Compound	Method	Remark	Heat of reaction, ΔH, at 298 K [kJ/mol]
gas-phase reaction AlBrCl2 → AlCl2 + Br	CCSD(T)//PBE0-D3(BJ)	not checked against measurements	413.9